La2FeIr3P4 in P-4m2, #115, Mn_Fe, 1 in 4 by r2SCAN meta-GGA (remark: doubtful: the cell isn't fully relaxed) => electronic DOS in a window of about ±0.4 eV centered on the Fermi energy 0.467 states/eV per atom, spin polarization around the Fermi energy -9.41 %, net spin magnetization integrated over the cell 12.46 μB, highest spin magnetic moment among all atomic sites 3.739 μB
InGa2N2As in Imm2, #44, Vac_Ga^{0} (next to 2 N), 30-atom cell by HSE06 hybrid DFT => electronic DOS in a window of about ±0.4 eV centered on the Fermi energy 0.076 states/eV per atom